Calculated properties

Compound & Symmetry & Case & Functional & Remark & Direction-averaged hole mass m$_{h}$ (harmonic mean) [m_0] \\
\hline
ScAlN$_{2}$ & R3m & +1.6% uniaxial strain along [1-100], other dimensions held & DFT-LDA & doubtful & 2.148 \\